First-principles data

| formula | space group | case | method | remark | result |
|---|---|---|---|---|---|
| RbGdO2 | R-3m | (11-20) surface, 5.3 Å film | PBEsol+SOC | - | E_surf 1.07 J/m^2 |
| TaMo3 | P4/mmm | neutral Mo vacancy (site 3 of 4), 32-atom cell, Mo-rich | optB88-vdW | doubtful: it includes the strain energy of another functional's geometry | defect formation energy 3.68 eV |
| tetragonal PtPd12Bi3 | P4/mmm | neutral platinum antisite on the palladium site (site 3 of 5), 32-atom supercell | r2SCAN | - | average outward movement of the atoms coordinating the defect site 0.000 Å; largest displacement magnitude among host-lattice atoms 0.014 Å |
| tetragonal FeAlSi | I4mm | neutral silicon monovacancy, 27-atom supercell | PBEsol | - | average outward movement of the atoms coordinating the defect site -0.024 Å; largest displacement magnitude among host-lattice atoms 0.319 Å |
| PdZn5 | Amm2 | - | r2SCAN | - | average volume per atom 14.1 Å³ per atom |
| CrPd2O6 | - | isolated sheet | TASK | - | largest on-site spin moment 2.467 μ_B |
| rhombohedral Mg3La2Zn3 | R3m | aluminum substituting for zinc (site 1 of 3), 1 out of 12 | HSE06 | - | substitutional energy 0.14 eV |
| trigonal HfTi3C2 | P-3m1 | neutral titanium antisite on the hafnium site, 36-atom supercell | r2SCAN+SOC | - | electronic density of states near the Fermi level (within about 0.4 eV) 0.764 states/eV per atom |
| CaF2-type NiSi2 | - | hafnium substituting for nickel, 1 out of 8 | PBEsol | - | electronic density of states near the Fermi level (within about 0.4 eV) 0.376 states/eV per atom |
| monoclinic RhAu2Bi4 | C2/m | neutral rhodium monovacancy, 28 atoms per supercell, pure elements as reference | BLYP | doubtful: it includes the strain energy of another functional's geometry | defect formation energy 0.24 eV |
| RuNiCu9Al | P3m1 | neutral Cu vacancy (next to 3 Al, 10 Cu and 1 Ru), 36-atom cell, from the pure elements | r2SCAN+rVV10 | - | defect formation energy 0.91 eV |
| Ni4Au2Sn7 | - | slab model of the (001) surface, thickness ≈ 8 Å, indices referred to the ordered cell, Si substituted for the outermost Sn | r2SCAN | - | electron work function 4.81 eV |
| monoclinic Ge4SSe3 | P2_1/m | isolated sheet, number of layers: 1 | HSE06 | - | theoretical lowest direct bandgap 1.813 eV; hole conductivity effective mass (directional harmonic mean) 0.251 m_e |
| Pd4Au5 | I4/mmm | (100) surface, 8.5 Å film | HSE06 | - | electron work function 5.05 eV |
| ZnAs2 | I4122 | neutral As interstitial, 24-atom cell, As-rich | r2SCAN | - | defect formation energy 2.18 eV |
| tetragonal Sr2Pd4As3(1 0 0) surface | I-4m2 | film 4.3 angstroms in thickness | r2SCAN | - | E_surf 1.08 J/m^2 |